{"compound": "CO2", "space_group": "Cmce", "system": "2 GPa", "method": "HSE06", "calculated bandgap energy [eV]": 8.60}
{"compound": "molybdenum platinum selenide MoPt4Se10", "space_group": "C2/m", "method": "r2SCAN+rVV10", "cell volume per atom [Å^3/atom]": 21.6}
{"compound": "Rh6MnCuGa8 intermetallic", "space_group": "I4/mmm", "method": "MACE-MPA-0 (machine-learned potential)", "lowest optical-branch frequency at the BZ center (negative for an imaginary mode) [cm^-1]": 58.09}
{"compound": "lithium silver gold antimonide Li2AgAuSb4", "space_group": "P1", "method": "PET-MAD-S 1.6 (machine-learned potential)", "Voigt–Reuss–Hill shear modulus [GPa]": 9.63, "Hill-averaged Young's modulus [GPa]": 24.58, "VRH Poisson's ratio": 0.276, "longitudinal sound velocity v_l (polycrystalline) [km s⁻¹]": 2.161, "transverse wave speed c_T in a polycrystalline solid [km s⁻¹]": 1.202, "Debye temperature (elastic) [K]": 136.1}
{"compound": "CaScSn6 intermetallic", "space_group": "P4/mmm", "method": "N12", "electronic DOS in a window of about ±0.2 eV centered on the Fermi energy [states/eV per atom]": 0.444}
{"compound": "TaPt7 intermetallic", "space_group": "I4/mmm", "method": "EAM (force field)", "remark": "without LO-TO splitting", "top zone-centre optical mode [cm^-1]": 159}
{"compound": "Pt4Ag3Sn intermetallic", "space_group": "I4/mmm", "system": "-2.4% equibiaxial strain in (110)", "method": "AM05", "remark": "doubtful: the k-mesh, or the interpolation on it, may be too coarse", "electronic DOS in a window of about ±0.2 eV centered on the Fermi energy [states/eV per atom]": 0.349}
{"compound": "manganese bismuth aluminum oxide MnBi2AlO6", "space_group": "R3", "method": "BEEF-vdW", "magnetic moment per atom [Bohr magnetons per atom]": 0.40}
{"compound": "BrCl2Rb", "space_group": "R-3m", "system": "+2% equibiaxial strain in (0001)", "method": "r2SCAN", "ΔE vs. the undeformed cell [meV atom⁻¹]": 1.790, "average in-plane stress (tensile positive) [GPa]": 0.567}
{"compound": "Ag5Al4", "space_group": "Immm", "system": "-1.2% biaxial strain in the (010) plane", "method": "PBEsol", "cell volume per atom [Å^3/atom]": 16.1}
{"compound": "Mg2Sc2Ta intermetallic", "space_group": "I4/mmm", "method": "PET-MAD-S 1.6 (machine-learned potential)", "cell volume per atom [Å^3/atom]": 22.1}
{"compound": "NbRuSi", "space_group": "P-62m", "method": "r2SCAN", "calculated density [g cm⁻³]": 8.361, "average nearest-neighbour interatomic distance [angstrom]": 2.524, "unit cell dimension a [angstrom]": 6.371, "lattice parameter c [angstrom]": 3.764, "mean Nb-site bond distance (CN = 11) [angstrom]": 2.823}